Computed values

Formula	Space group	System	Functional	Remark	Result
a-InGaZnO (In:Ga:Zn = 1:4:1)	-	O atom (bonded to 3 Ga at 1.84 to 1.89 Å), pristine structure from quench run 3	DFT-r2SCAN	such values missed their lab check; a learned potential made the glass	¹⁷O quadrupolar coupling constant C_Q 5.79 MHz; asymmetry ηQ of the quadrupole coupling tensor 0.04
Mo3Si	Pm-3n, cubic	interstitial platinum	DFT-r2SCAN	-	Bader charge on Pt -2.15 e; Pt magnetic moment 0 μ_B; relaxation volume 25.1 Å^3; shortest platinum-silicon distance 2.14 Å; shortest platinum-molybdenum distance 2.50 Å
ordered Hf0.5Zr0.5O2	Pc, monoclinic	magnesium–silicon complex (Mg_{Hf}–Si_{Hf}), polar orthorhombic phase, Hf and Zr in alternate (001) planes, charge -1, spin 1/2, about C1 symmetry, nucleus: Hf with 7 O at 2.04 to 2.20 Å, 2.04 Å from the atom with the most spin	DFT-HSE06	this charge is never the stable one; the isotropic part lacks core polarization	¹⁷⁷Hf isotropic hyperfine parameter a_iso -26.3 MHz; ¹⁷⁷Hf anisotropic hyperfine parameter b (A∥ = a + 2b) 0.55 MHz
rhombohedral LaAlO3	R-3c, rhombohedral	nitrogen incorporated on the oxygen sublattice, N↑ − N↓ equivalent to 1 μB at q = +4 and 0 μB at q = +3	DFT-HSE06	it has rearranged away from the named sites; such energies were too low in their lab check	vertical emission energy for radiative electron capture at charge state +4 3.37 eV; vertical photoionization energy for hole emission from charge state +4 2.09 eV